Calculated properties

Compound	Space group	Case	Method	Remark	Result
L12 TaCo3	-	+1.5% biaxial strain parallel to (001), zero out-of-plane strain	GGA-PBEsol	-	D(E) averaged from about 0.2 eV below to about 0.2 eV above EF 1.033 states/eV per atom; mean carrier speed at the Fermi energy 2.437 10⁵ m/s; strain energy 9.712 meV/atom; mean in-plane stress (negative in compression) 8.559 GPa
ZrTiGe	P-62m, No. 189	-	vdW-DF2	-	D(E) averaged from about 0.2 eV below to about 0.2 eV above EF 0.728 states/eV per atom
VHfCN	I4_1md, No. 109	-	LDA	-	D(E) averaged from about 0.2 eV below to about 0.2 eV above EF 0.545 states/eV per atom
MgLaPd2Ga	I-4m2	-	LDA	-	D(E) averaged from about 0.2 eV below to about 0.2 eV above EF 0.555 states/eV per atom
HfZrSi2As2	P4mm, No. 99	-	HSE	doubtful	D(E) averaged from about 0.2 eV below to about 0.2 eV above EF 0.251 states/eV per atom
Sb2CrO2Se3	I4/mmm, No. 139	-	AM05	-	D(E) averaged from about 0.2 eV below to about 0.2 eV above EF 0.603 states/eV per atom; DOS spin polarization near EF 40.03 %; maximum local spin moment 3.051 Bohr magnetons
Ag2MnSnSe4	I-42m, No. 121	cell parameters taken from Ag2CdSnSe4	GGA-PBEsol	-	D(E) averaged from about 0.2 eV below to about 0.2 eV above EF 0.149 states/eV per atom; DOS spin polarization near EF 31.47 %; maximum local spin moment 4.195 Bohr magnetons
ScRuP	P-62m	-	GGA-PBEsol	-	D(E) averaged from about 0.2 eV below to about 0.2 eV above EF 0.320 states/eV per atom
CoPdAs	F-43m, No. 216	-	r²SCAN+rVV10	doubtful: a missing or small moment may come from starting with too little spin, or none	D(E) averaged from about 0.2 eV below to about 0.2 eV above EF 0.778 states/eV per atom; mean carrier speed at the Fermi energy 3.123 10⁵ m/s
Hf4GeSi	I422	-	SCAN+rVV10	-	D(E) averaged from about 0.2 eV below to about 0.2 eV above EF 0.396 states/eV per atom
HfReB2	Amm2, No. 38	-	rSCAN	-	D(E) averaged from about 0.2 eV below to about 0.2 eV above EF 0.404 states/eV per atom; mean carrier speed at the Fermi energy 4.630 10⁵ m/s
Ta3Rh5	Cmmm, No. 65	under biaxial strain of -0.8% in the (001) plane	optB88-vdW	-	D(E) averaged from about 0.2 eV below to about 0.2 eV above EF 0.804 states/eV per atom
MoPdZn2	P4/mmm	on the lattice of NbPdZn2	rVV10	doubtful: it relaxed to a cell whose proportions differ from the given one's by over 8%	D(E) averaged from about 0.2 eV below to about 0.2 eV above EF 0.562 states/eV per atom; mean carrier speed at the Fermi energy 4.711 10⁵ m/s
MoRuAu	I4mm, No. 107	-	optB88-vdW	-	D(E) averaged from about 0.2 eV below to about 0.2 eV above EF 0.916 states/eV per atom; mean carrier speed at the Fermi energy 2.426 10⁵ m/s
Pt2CuZn	P4/mmm	-	AM05	-	D(E) averaged from about 0.2 eV below to about 0.2 eV above EF 0.493 states/eV per atom; mean carrier speed at the Fermi energy 5.453 10⁵ m/s
Lu2SiS	R-3m, No. 166	-	r²SCAN	-	D(E) averaged from about 0.2 eV below to about 0.2 eV above EF 0.225 states/eV per atom; mean carrier speed at the Fermi energy 5.257 10⁵ m/s